DFT results

LDA predicts that tetragonal magnesium zinc oxide MgZnO2 in P4/mmm (ε_[100] = +2%, uniaxial) (remark: doubtful) has a hole eff. mass (directional harmonic avg.) of 0.729 mₑ.